DFT results

Pd3ZnO6 in Cmmm, neutral Pd vacancy (4-fold site), 40-atom cell, from the pure elements by GGA-PBEsol => energy of formation 3.50 eV
SrCo2GeP in #107, P_Co^0, 25-atom cell, from the pure elements by PET-OMat-S (machine-learned potential) => energy of formation 1.90 eV
LaFeAl11 in #2, La_i^0, 26-atom cell, from the pure elements by r²SCAN => energy of formation 4.69 eV
HfRuSb in #216, V_Hf^0, 24-atom cell, from the pure elements by PBEsol+SOC => energy of formation 2.88 eV